amorphous HfO2 with 6.7 OH per nm², diethylzinc adsorbed on a full inhibitor layer of butanethiol (bound by BuSH + OH* → C4H9S* + H2O; 3.3 per nm²), 1.19 nm² cell, gas at 10 Pa by transition-state theory on rev-vdW-DF2//r2SCAN+rVV10 (remark: not checked against measurements; one patch of a glass that a learned potential made; with estimated vibrations) -> log10(equilibrium coverage) of the molecularly adsorbed species at 250 °C, as a fraction of sites and with reactions neglected -9.9
clean W(110) surface, tetrakis(dimethylamido)hafnium adsorbed on a full inhibitor layer of butylsilane (bound by SiH3(nBu) → SiC4H11* + ½ H2; 4.7 per nm²), 1.48 nm² supercell, gas pressure 10 Pa by transition-state theory on rev-vdW-DF2//r2SCAN+rVV10 (remark: not checked against measurements; with estimated vibrations) -> log10(equilibrium coverage) of the molecularly adsorbed species at 250 °C, as a fraction of sites and with reactions neglected -10.9
clean (100)-oriented TiN surface, Mo(CO)6 adsorbed on a full inhibitor layer of butylamine (bound by BuNH2 → C4H10N* + ½ H2; 5.6 per nm²), less one molecule per cell,, 1.78 nm² supercell, gas pressure 10 Pa by transition-state theory on optB88-vdW//r2SCAN+rVV10 (remark: not checked against measurements; the adsorbed precursor has a lower state, perhaps behind a barrier; with estimated vibrations) -> log10(equilibrium coverage) of the molecularly adsorbed species at 250 °C, as a fraction of sites and with reactions neglected -10.2
amorphous SiO2 with 4.1×10¹⁴ OH/cm², MoCl5 adsorbed on a full inhibitor layer of phenol (bound by phenol + OH* → C6H5O* + H2O; 4.1 per nm²), 1.45 nm² supercell, gas pressure 10 Pa by transition-state theory on HSE06-D3(BJ)//r2SCAN+rVV10 (remark: not checked against measurements; one patch of a glass that a learned potential made; the slab has a lower form; with estimated vibrations) -> log10(equilibrium coverage) of the molecularly adsorbed species at 400 °C, as a fraction of sites and with reactions neglected -7.7